Calculated properties

lanthanum replacing Hf at the (011) twin boundary in monoclinic HfO₂ (substituting on the most compressed Hf site, charge -1, one solute atom per 1.13 nm²) was studied in DFT (r2SCAN) (remark: not checked against measurements; no finite-size charge correction; the two grains differ in potential), where its impurity segregation energy with respect to a substitutional lattice site in bulk HfO₂ (negative if bound) equals -0.66 eV.